Compound & Space group & Method & Result \\
\hline
rhombohedral Cd$_4$BeTe$_5$ (cadmium beryllium telluride) & R3m & PBEsol & lowest optical phonon at the zone centre (negative if imaginary) 21.64 cm⁻¹ \\
tetragonal Ta$_3$Nb$_2$Ag intermetallic & P4/mmm & PBEsol & lowest optical phonon at the zone centre (negative if imaginary) 75.18 cm⁻¹; resistivity from phonons at 300 K (in the basal plane) 25.48 μΩ cm; resistivity from phonons at 300 K (along c) 59.14 μΩ cm; electron-phonon coupling constant λ 0.790; electrons' mean free path at 300 K 3.373 nm \\